Simulation summary

According to r2SCAN+D3(BJ), Cd5OTe4 in I-4m2 has a CBM effective mass of 0.09 mₑ. According to DFT (PBEsol), RbMgSbCl6 in P312 has a Voigt–Reuss–Hill shear modulus of 5.83 GPa, a polycrystalline Young's modulus (Hill) of 15.55 GPa, a c11 of 30.85 GPa, a c12 of 18.23 GPa and a c13 of 10.75 GPa. According to DFT (r2SCAN), NaAgCdGeSe4 in I-4 (+1% uniaxial deformation along [100]) (remark: without LO-TO splitting) has a highest optical phonon frequency at Γ of 274 cm^-1. According to TPSSh, Ca2SnTe3 in P-3m1 has a calculated minimum direct band gap of 1.767 eV. At the DFT (PBEsol) level, Ba3OS2 in P-3m1 shows a wavenumber of the lowest-lying optical phonon at the Brillouin zone centre (negative if imaginary) of 53.96 cm^-1, a one-third of the trace of the high-frequency dielectric tensor of 4.990, a long-wavelength index of refraction (isotropic average) of 2.234 and a birefringence n∥ − n⊥ relative to the optic axis of 0.013. According to DFT (r2SCAN), silver(II) sulfate in P-1 has an atomic volume of 14 Å³/atom. At the DFT (r2SCAN) level, HfZr2PbO8 in I-42m (at 10 GPa) shows a dilatation ΔV/V of -4.772 %. According to DFT (PBEsol), FrCs3Br4 in Cmmm has a ΔHf of -1.9 eV atom⁻¹. According to PET-OMat-S (machine-learned potential), Mo4Si2CN in P-3m1 has a Voigt–Reuss–Hill shear modulus of 71.18 GPa, a polycrystalline Young's modulus (Hill) of 192.8 GPa, a c11 of 267.4 GPa, a c12 of 163.8 GPa, a c13 of 207.5 GPa and a c33 of 351.0 GPa. According to DFT (r2SCAN), RbKScF5 in Pmmm (using the RbKAlF5 cell parameters) has a mean NN distance of 2.170 Å and an average distance from the Sc site to its 6 nearest neighbors of 1.947 Å. According to DFT (PBEsol), Ba2LiAuAs2 in P-6m2 (biaxially strained by -2% in the (10-10) plane) has a density of states N(E) averaged over approximately EF ± 0.2 eV of 0.019 states/eV per atom, a strain energy per atom of 6.559 meV/atom and a mean biaxial stress (tension positive) of -2.071 GPa. According to DFT (r2SCAN), fluorite calcium fluoride (-0.75% uniaxial deformation along [111]) has a unit cell dimension a of 5.447 Å, a mass density of 3.210 g/cm^3, a mean NN distance of 2.348 Å, a min. F–1NN distance of 2.348 Å, a longest F bond length in the first coordination shell of 2.362 Å and a mean transverse strain ε_trans of 0.244 %. In the lab, unstrained CaF2 (Fm-3m) shows a = 5.462 Å (X-ray powder diffraction standard). In the lab, unstrained CaF2 (fluorite, Fm-3m) shows a density of 3.2 g/cm³. At the PET-OMat-S (machine-learned potential) level, chromium diphosphide in P6_3/mmc shows a Voigt–Reuss–Hill shear modulus of 70.12 GPa, a polycrystalline Young's modulus (Hill) of 177.7 GPa, a c11 of 153.9 GPa, a c12 of 82.69 GPa, a c13 of 88.95 GPa and a c33 of 414.0 GPa. At the rVV10 level, dehydroxylated pyrophyllite (Al2Si4O11) in P-1 (+1.5% uniaxial deformation along [010]) shows a wavenumber of the lowest-lying optical phonon at the Brillouin zone centre (negative if imaginary) of 86.42 cm^-1. At the DFT (LDA) level, dipotassium diselenide in Immm (remark: doubtful: it relaxed to a cell whose proportions differ from the given one's by over 8%) shows a calculated bandgap of 0.2 eV. According to PET-OMat-S (machine-learned potential), Ba2PdCuAl6 in R-3m has a wavenumber of the lowest-lying optical phonon at the Brillouin zone centre (negative if imaginary) of 48.36 cm^-1. At the MACE-MPA-0 (machine-learned potential) level, Cd2Zn2S3Te in R3m (biaxially strained by -3% in the (0001) plane) shows a wavenumber of the lowest-lying optical phonon at the Brillouin zone centre (negative if imaginary) of 23.33 cm^-1. At the DFT (PBEsol) level, AcScWO6 in P312 shows an atomic volume of 14 Å³/atom. According to DFT (PBEsol), AcLaTl2SeS3 in Pm (remark: doubtful) has a CBM effective mass of 0.95 mₑ. According to SCAN+rVV10, As2Te5 in Fdd2 has a CBM effective mass of 0.33 mₑ. At the HISS level, Rh4NiAu in P4/mmm shows a calculated bandgap of 0.0 eV. According to DFT (PBEsol), Ga5N2As2Sb in R3m has an atomic volume of 19 Å³/atom. According to r2SCAN+SOC, Sc4Au3In in R-3m (biaxially strained by -1% in the (10-10) plane) has an atomic volume of 20 Å³/atom. At the PBEsol+SOC level, Ti2CuPdAl2 in C2/m shows a calculated bandgap of 0.0 eV. According to DFT (PBEsol), La4Ni3PtZn2 in Cm has a density of states N(E) averaged over approximately EF ± 0.4 eV of 0.780 states/eV per atom, a Voigt–Reuss–Hill shear modulus of 23.84 GPa, a polycrystalline Young's modulus (Hill) of 65.45 GPa, an ω_max(Γ) of the simulation cell of 194.2 cm^-1, an energy relative to the composition-weighted average of La2Ni2Zn and La2Pt2Zn in their Immm forms of -0.339 meV/atom and a Poisson's ratio (Hill) of 0.373. According to optB86b-vdW, NbPdGe in P6_3/mmc has a ΔHf of -0.4 eV atom⁻¹. According to hybrid DFT (HSE06), RuCoPbO6 in P312 (under 2 GPa pressure) has a maximum local spin moment of 1.771 μB. According to DFT (LDA), B3GaP4 in P3m1 has a ΔHf of -0.2 eV atom⁻¹. At the DFT (r2SCAN) level, ordered AlP0.2Sb0.8 in R3m shows a unit cell dimension a of 4.274 Å, a lattice constant c of 52.40 Å, a mass density of 3.924 g/cm^3, a mean NN distance of 2.579 Å, a min. Sb–1NN distance of 2.640 Å and a longest Sb bond length in the first coordination shell of 2.671 Å. At the DFT (PBEsol) level, Ba2Ga2Al2Se5S3 in P1 shows a ΔHf of -1.3 eV atom⁻¹. At the DFT (PBEsol) level, TaW3Mo2 in Cmm2 shows a density of states N(E) averaged over approximately EF ± 0.2 eV of 0.440 states/eV per atom, a Voigt–Reuss–Hill shear modulus of 129.8 GPa, a polycrystalline Young's modulus (Hill) of 338.9 GPa, a Drude ħω_p (rms average over x, y and z) of 6.926 eV, a mean ρ0 × λ over crystal directions of 8.698 10⁻¹⁶ Ω m² and a Poisson's ratio (Hill) of 0.305. At the DFT (r2SCAN) level, disilver trioxide in Fdd2 shows a bulk modulus B0 of 96 GPa.